First-principles data

Formula & Space group & Method & Relative energy E_rel (reference: Pbcm structure) [meV per atom] \\
\hline
PbO & Fm-3m & rev-vdW-DF2 & 142.8 \\
NaSH & R3m & PBEsol+D3(BJ) & 0.940 \\